Calculated properties

## SrBiMnFeO6 (R3, rhombohedral), element: Mn
PBEsol+U+V (U and V by linear response) results
largest moment of an atom by PBEsol+U+V: 3.86 μB

## Ti6Ga2O (Fm-3m, cubic), element: Ti
PBEsol+U+V (U and V by linear response) results
largest moment of an atom by PBEsol+U+V: 0.00 μB

## NaLi2MnO4 (Pmn21, orthorhombic), element: Mn
PBEsol+U+V (U and V by linear response) results
largest moment of an atom by PBEsol+U+V: 1.56 μB

## RuNbO4 (I41md, tetragonal), element: Ru
PBEsol+U+V (U and V by linear response) results
largest moment of an atom by PBEsol+U+V: 0.60 μB